Cl-terminated Si0.5Ge0.5(100)-(2×1) (one Cl per dimer atom) after adsorption of 13.1 O atoms/nm², surface unit cell of 1.23 nm² by r²SCAN+rVV10 (remark: a rebuilt layer, which a real surface needn't reach; from a provisional projection; one random arrangement of the alloy) → average O-Si ICOHP for added O bonded to 2 Si (at least one of them more than 0.6 Å above the O) -8.70 eV, mean oxygen–silicon bond order from ICOBI for added oxygen that is 2-fold coordinated by silicon and sits over 0.6 Å below at least one of those atoms 0.76